Computed values

Compound	Space group	Case	Functional	Remark	Result	observed
L1₂-ordered AgPd3	-	-0.75% (001) biaxial strain	DFT-HSE06	doubtful	mean magnitude of the group velocity on the Fermi surface 3.927 10⁵ m/s	-
ordered Hf0.75Zr0.25O2	No. 115	-2.25% (100) biaxial strain	HSE06+BSE	-	n(589 nm) with excitonic effects 2.288	-
SrCu2SiS3Se	P1	+1.6% biaxial strain in the (001) plane	r²SCAN+D4	-	average high-frequency dielectric constant 5.944; static refractive index n(0) averaged over directions 2.438	-
ordered In0.4Ga0.6As0.8Sb0.2	No. 160	-	PBE0	-	calculated bandgap 0.7 eV	-
Cu2InZr	No. 47	-	DFT-PBEsol	-	heat of formation -0.1 eV/atom	-
AlGaNbTi	No. 47	+1% (100) biaxial strain	DFT-r2SCAN	-	lattice parameter a 3.852 Å; lattice constant b 4.044 Å; lattice parameter c 4.129 Å; density ρ 6.132 g/cc; mean nearest-neighbor separation 2.792 Å; shortest bond length from Al to its first coordination sphere 2.792 Å	-
Cu2FeSe4Si	No. 42	-	DFT-HSE06	-	calculated bandgap 1.7 eV	-
Cd5Se8Sn3	No. 166	-3% (0001) biaxial strain	PET-OMat-S (machine-learned potential)	-	volume per atom 25 Å³/atom	-
AuRhIn2	P4/mmm	-	DFT-PBEsol	-	volume per atom 18 Å³/atom	-
CoMg3Ni2Pt6	No. 12	-	GAM	doubtful: it relaxed to a cell whose proportions differ from the given one's by over 8%	near-Fermi-level density of states (DOS, window half-width ≈ 0.4 eV) 0.919 states/eV per atom; spin polarisation in the vicinity of the Fermi level -62.23 %; largest local magnetic moment (spin contribution) 2.167 μB	-
A15 Fe	-	-1.2% (001) biaxial strain	PBEsol+DMFT	-	largest persistent d-electron local moment in the paramagnet 1.781 μB; max. instantaneous d moment 2.375 μB; quasiparticle mass enhancement 4.285	-
Cd3Hg2Se7Zn2	No. 160	-	DFT-HSE06	-	calculated smallest direct gap 0.836 eV	-
wurtzite ZnTe	P63mc	-	DFT-PBEsol	doubtful: two programs disagree under PBEsol	κL,c(300 K) 18.73 W/m-K	ZnTe (F-43m): thermal conductivity 18 W/(m K) (300 K, lattice part)
ordered Mg0.4Hg0.2Zn0.4O	No. 160	at 3 GPa	DFT-HSE06	-	calculated smallest direct gap 1.267 eV	-
CdI2-type HfS2	-	-	PET-MAD-S 1.6+D3(BJ) (machine-learned potential)	-	average κL at 300 K 11.63 W/m-K; 300 K lattice thermal conductivity (LTC) transverse to the c axis 16.44 W/m-K; κL,c(300 K) 2.004 W/m-K; mean phonon thermal conductivity κph at 300 K, excluding phonon-isotope scattering 11.73 W/m-K	-
C2Mo3	No. 167	-	r²SCAN+SOC	-	near-Fermi-level density of states (DOS, window half-width ≈ 0.2 eV) 0.710 states/eV per atom	-